First-principles data

InGa3SbAs3 in Pm / MACE-MPA-0+D3(BJ) (machine-learned potential) / compression modulus 60 GPa
half-Heusler TiRhBi / PET-OMAD-S (machine-learned potential) / compression modulus 133 GPa
CdO in P6_3/mmc, No. 194 / GGA-PBEsol / compression modulus 117 GPa [expt.: CdO (monteponite, Fm-3m): bulk modulus 148 GPa (isothermal)]
BeZnS2 in P3m1 / MACE-MPA-0 (machine-learned potential) / compression modulus 79 GPa
ZrGe4SiN8 in R3m, No. 160 / GGA-PBEsol / compression modulus 217 GPa
Zn3InAlS6 in R3, No. 146 / GGA-PBEsol / compression modulus 49 GPa
ordered SnS0.75Se0.25Te in P3m1, No. 156 / rVV10 / compression modulus 35 GPa
GaAlN2 in P3m1 / PET-OMAD-S (machine-learned potential) / compression modulus 190 GPa
HfAuCoZn in F-43m, No. 216 / HSE (remark: not the ground state) / compression modulus 141 GPa
Fe6CoNi2Si3 in Imm2, No. 44 / SevenNet-0 (machine-learned potential) / compression modulus 178 GPa
SrAgF4 in I4/mcm / PET-MAD-S 1.6 (machine-learned potential) / compression modulus 66 GPa
ordered Pt4CuZn0.5Hg0.5 in I4/mmm, No. 139 / MACE-MPA-0 (machine-learned potential) / compression modulus 195 GPa
Au2SnBi2 in P2_1/m, No. 11 / PET-OMAD-S (machine-learned potential) / compression modulus 56 GPa
Hf2ZrWN4 in P3m1 / GGA-PBEsol / compression modulus 290 GPa
KNa2PO4 in I-42m, No. 121 / GGA-PBEsol / compression modulus 49 GPa
TiNbCN in P-3m1, No. 164 / GGA-PBEsol / compression modulus 285 GPa
ordered ScSi0.5Ge0.5Te3 in R3, No. 146 / HSE06+D3(BJ) / compression modulus 34 GPa
MgYPt2 in Fm-3m, No. 225 / GGA-PBEsol / compression modulus 121 GPa
rock-salt BaO, at a pressure of 2 GPa / AFQMC / compression modulus 83 GPa [expt.: BaO (rock salt, Fm-3m) at ambient pressure: bulk modulus 72 GPa (280 K, adiabatic, Hill average of single-crystal constants, ultrasonic pulse)]
TiAuAl in F-43m, No. 216 / DFT-LDA / compression modulus 140 GPa
Hg4SSeTe2 in R3m / PET-OMat-S (machine-learned potential) / compression modulus 36 GPa
Ru2GeAl in P4/mmm, No. 123 / GGA-PBEsol / compression modulus 231 GPa
Na2LiRhH6 in P-3m1, No. 164 / AM05 / compression modulus 19 GPa
ZrNb2CN2 in Imm2, No. 44 / PET-OMat-S (machine-learned potential) / compression modulus 266 GPa